Calculations on rock-salt HgO (space group Fm-3m) with r2SCAN+SOC yield a N(E) within ~0.4 eV of E_F of 0.354 states/eV per atom. Calculations on half-Heusler TiIrAs (8 GPa) with DFT-LDA yield a volume per atom of 16 Å³ per atom. Calculations on IrRh3 (space group Pm-3m, #221) with PBEsol+DMFT yield a largest local d moment surviving at long times in the paramagnet of 0.118 Bohr magnetons, a highest instantaneous on-site magnetic moment of the d electrons of 1.308 Bohr magnetons and a quasiparticle mass enhancement of 1.148. Calculations on Sr2YLuAg2Se6 (space group Cm, #8) with r2SCAN+SOC (remark: doubtful: it includes the strain energy of another functional's geometry) yield a ΔH_f of -1.7 eV atom⁻¹. Calculations on ordered Mg0.25Hg0.5Zn0.25Te0.5S0.5 (space group Fmm2, #42) with r2SCAN meta-GGA yield a ΔH_f of -0.6 eV atom⁻¹. With DFT-LDA, we obtain for CsAsN2 (space group Fd-3m, #227) (remark: without LO-TO splitting) a highest phonon wavenumber at q = 0 (without LO–TO splitting) of 1147 1/cm. Calculations on CaPtSi (space group P4/nmm, #129) with SCAN yield a ΔH_f of -0.9 eV atom⁻¹. With HSE06 hybrid DFT, we obtain for LiY2AuO2Te2 (space group P-4m2, #115) a frequency of the lowest Γ-point optical mode (negative values denote imaginary frequencies) of 35.13 1/cm. Calculations on K2Pb2Se3 (space group C2/m, #12) with PET-OMat-S (machine-learned potential) yield a frequency of the lowest Γ-point optical mode (negative values denote imaginary frequencies) of 28.69 1/cm. With PBE0, we obtain for ordered Mg0.6Zn0.4Te (space group I-4m2, #119) a calculated band gap E_g of 3.2 eV. With vdW-DF-C09, we obtain for SrSc2O4 (space group C2/m, #12) a ΔH_f of -3.5 eV atom⁻¹. With WC, we obtain for Hf2RhZn (space group P4/mmm, #123) a N(E) within ~0.2 eV of E_F of 0.583 states/eV per atom and a ⟨v_F⟩ of 4.251 10⁵ m/s.